First-principles data

amorphous In-Ga-Zn oxide (In:Ga:Zn = 1:3:6), Zn atom (bonded to 3 O; to 4 O without the defect; 1.97 Å from the defect) at an O vacancy holding one H (charge -1; as H on metal; the missing O was bonded to 1 Ga and 3 Zn; nearest metals Zn at 1.5 Å, Ga at 1.7 Å, Zn at 2.0 Å, Zn at 2.3 Å and Ga at 3.5 Å) | r2SCAN (remark: not checked against measurements; a learned potential made the glass; metals trap two of the electrons, and in HSE06 such forms are almost never as stable as charge +1; without the cell's charged background, about 0.2 eV higher per unit of positive charge; with the core hole its sign may differ) | Zn 1s BE shift (initial state only) vs. mean Zn BE of the defect-free film: 0.51 eV | defect-induced initial-state shift in the Zn 1s binding energy of the same atom: 0.26 eV
amorphous In-Zn oxide (In:Zn = 1:5), Zn atom (bonded to 4 O; 3.52 Å from the defect) at an O vacancy holding one H (charge -1; as H on metal; the missing O was bonded to 2 In and 1 Zn; nearest metals In at 1.7 Å, Zn at 1.8 Å, In at 2.6 Å, Zn at 2.8 Å and In at 3.0 Å) | r2SCAN (remark: not checked against measurements; a learned potential made the glass; it may ionize in a larger cell; metals trap two of the electrons, and in HSE06 such forms are almost never as stable as charge +1; without the cell's charged background, about 0.2 eV higher per unit of positive charge; with the core hole its sign may differ) | Zn 1s BE shift (initial state only) vs. mean Zn BE of the defect-free film: 0.15 eV | defect-induced initial-state shift in the Zn 1s binding energy of the same atom: -0.09 eV
amorphous In-Zn mixed oxide with a molar In-to-Zn ratio of 1:2, Zn atom (bonded to 4 O; 3.14 Å from the defect) at an O vacancy with one H 2.4 Å away (charge -1; as H on metal; the missing O was bonded to 2 In and 2 Zn; the metals nearest to the vacant site are In at 1.8 Å, Zn at 2.2 Å, In at 2.4 Å, Zn at 2.4 Å and Zn at 3.5 Å) | r2SCAN (remark: not checked against measurements; a learned potential made the glass; it may ionize in a larger cell; metals trap two of the electrons, and in HSE06 such forms are almost never as stable as charge +1; without the cell's charged background, about 0.2 eV higher per unit of positive charge; with the core hole its sign may differ) | Zn 1s BE shift (initial state only) vs. mean Zn BE of the defect-free film: 0.32 eV | defect-induced initial-state shift in the Zn 1s binding energy of the same atom: 0.06 eV
amorphous Ga-Zn mixed oxide with a molar Ga-to-Zn ratio of 1:2, Zn atom (bonded to 4 O; to 5 O without the defect; 3.98 Å from the defect) at an O vacancy holding two H (charge 0; as two H on metals; the missing O was bonded to 1 Ga and 3 Zn; nearest metals Zn at 2.0 Å, Ga at 2.2 Å, Zn at 2.3 Å, Zn at 2.3 Å and Ga at 3.3 Å) | r2SCAN (remark: not checked against measurements; a learned potential made the glass; with the core hole its sign may differ) | Zn 1s BE shift (initial state only) vs. mean Zn BE of the defect-free film: 0.17 eV | defect-induced initial-state shift in the Zn 1s binding energy of the same atom: -0.02 eV
amorphous In-Zn mixed oxide with a molar In-to-Zn ratio of 1:3, Zn atom (bonded to 4 O; 2.90 Å from the defect) at an O vacancy with one H 3.5 Å away (charge -1; as H on metal; the missing O was bonded to 1 In and 3 Zn; the metals nearest to the vacant site are Zn at 1.5 Å, Zn at 2.0 Å, Zn at 2.1 Å, In at 2.1 Å and In at 3.5 Å) | r2SCAN (remark: not checked against measurements; a learned potential made the glass; it may ionize in a larger cell; metals trap two of the electrons, and in HSE06 such forms are almost never as stable as charge +1; without the cell's charged background, about 0.2 eV higher per unit of positive charge; with the core hole its sign may differ) | Zn 1s BE shift (initial state only) vs. mean Zn BE of the defect-free film: 0.15 eV | defect-induced initial-state shift in the Zn 1s binding energy of the same atom: 0.11 eV
amorphous Ga-Zn oxide (Ga:Zn = 1:1), Zn atom (neighbours O at 1.93, 2.04, 2.13 and 2.45 Å; H at 1.68 Å; nearest metal Ga at 2.86 Å; 1.68 Å from the defect) at interstitial H (charge -1; as H on metal; nearest metals Zn at 1.7 Å, Ga at 1.8 Å, Zn at 3.1 Å, Zn at 3.2 Å and Ga at 3.2 Å) | r2SCAN (remark: not checked against measurements; a learned potential made the glass; usually not the lowest form at this charge; without the cell's charged background, about 0.2 eV higher per unit of positive charge; with the core hole its sign may differ) | Zn 1s BE shift (initial state only) vs. mean Zn BE of the defect-free film: -0.15 eV | defect-induced initial-state shift in the Zn 1s binding energy of the same atom: -0.53 eV
amorphous In-Zn oxide (In:Zn = 1:1), Zn atom (bonded to 4 O; to 5 O without the defect; 2.32 Å from the defect) at an O vacancy holding one H (charge +1; as H on metal; the missing O was bonded to 1 In and 3 Zn; nearest metals Zn at 2.0 Å, In at 2.2 Å, Zn at 2.3 Å, In at 3.0 Å and Zn at 3.1 Å) | r2SCAN (remark: not checked against measurements; a learned potential made the glass; includes a lasting rearrangement of the glass; without the cell's charged background, about 0.2 eV higher per unit of positive charge; with the core hole its sign may differ) | Zn 1s BE shift (initial state only) vs. mean Zn BE of the defect-free film: 0.26 eV | defect-induced initial-state shift in the Zn 1s binding energy of the same atom: 0.46 eV
non-crystalline In–Ga–Zn oxide with [In]:[Ga]:[Zn] = 3:2:1, Zn atom (bonded to 5 O; 3.45 Å from the defect) at interstitial H (charge -1; as H on metal; nearest metals Ga at 1.7 Å, Ga at 1.9 Å, Ga at 2.8 Å, Ga at 2.9 Å and In at 3.3 Å) | r2SCAN (remark: not checked against measurements; a learned potential made the glass; usually not the lowest form at this charge; without the cell's charged background, about 0.2 eV higher per unit of positive charge; with the core hole its sign may differ) | Zn 1s BE shift (initial state only) vs. mean Zn BE of the defect-free film: -0.20 eV | defect-induced initial-state shift in the Zn 1s binding energy of the same atom: -0.03 eV